Simulation summary

| Crystal | Theory | Remark | Result |
|---|---|---|---|
| Pt₃Si–O-terminated diamond(110) interface | r2SCAN with HSE06 band edges | this method failed its lab check | electron injection barrier 3.82 eV; hole injection barrier 1.48 eV |
| interface between crystalline Nb₃W and a-HfO₂, with 2 O/nm² at the interface | r2SCAN with HSE06 band edges | a learned potential made the glass; doubtful | hole injection barrier 4.10 eV |
| rhombohedral Sr₃P₂O₈(0001)/perovskite yttrium scandate (110) interface | r2SCAN+rVV10 with HSE06 band edges | - | VBO (film relative to the substrate) -1.56 eV; CBO (film relative to the substrate) -0.33 eV |
| bcc tantalum(110) with a cubic YPt₃(110) overlayer | r2SCAN+rVV10 | - | work of separation (WoS) 5.43 J/m2; minimum interfacial distance 2.59 angstrom; CPD 0.04 eV |
| P63/mmc AlTi4N3(0001) on Fm-3m Ba2MgWO6(111) | r2SCAN+rVV10 | - | minimum interfacial distance 2.04 angstrom; interface dipole potential 4.00 eV |
| tetragonal MnIr(112)/fluorite-type uranium dinitride (110) stack | r2SCAN+rVV10 with HSE06 band edges | this method failed a lab check: a barrier's change between two metals on one substrate | electron injection barrier 0.23 eV; hole injection barrier 1.11 eV |
| enargite Cu₃AsS₄(010) with an orthorhombic titanium monosilicide (001) overlayer | r2SCAN+rVV10 | this method failed a lab check: work of separation | work of separation (WoS) 2.22 J/m2 |
| orthorhombic Li₂PdO₂(001)/orthorhombic germanium monosulfide (100) interface | r2SCAN+rVV10 with HSE06 band edges | - | VBO (film relative to the substrate) -0.81 eV; CBO (film relative to the substrate) 0.74 eV |
| amorphous Mg0.8Si0.2O1.2 on monolayer MoSe2 | dielectric-dependent PBE0 | a learned potential made the glass; this method failed its lab check | theoretical insulator bandgap Eg 6.615 eV |
| Pd(111) on KMgF3(110) (cubic perovskite structure) | r2SCAN+rVV10 | this method failed a lab check: a work of adhesion's change between two substrates | interfacial cleavage energy 0.57 J/m2; W_adh (upper limit 2 × metal surface energy) 0.57 J/m2; contact angle 134 deg |
| lead hafnate/Ba₀.₅Pb₀.₅Sn₀.₅Ti₀.₅O₃ on a (001) PbHfO₃ substrate | a dielectric-dependent hybrid+SOC | this method failed a lab check: barrier for electrons | CBO (second layer relative to the first layer) -0.093 eV |
| rhombohedral bismuth(011̄2)/hexagonal aluminum nitride (101̄0) stack | r2SCAN+rVV10 with HSE06 band edges | this method failed a lab check: a barrier's change between two metals on one substrate | electron injection barrier 3.10 eV; hole injection barrier 2.55 eV |